band alignment in G0W0 (on r2SCAN's bands) run on InGa2N3 (#36), (310) facet (remark: about 0.4 eV more on a face of like energy) finished: E_vac − E_VBM at the G0W0 level = 6.65 eV, electron affinity χ at the G_0W_0 level = 4.33 eV, OER overpotential χ(O₂) supplied by the G₀W₀ valence band edge at pH 7 = 1.39 eV
r2SCANh run on BaSr7Cu16Si8Se32 (#23) finished: ΔHf = -0.9 eV/atom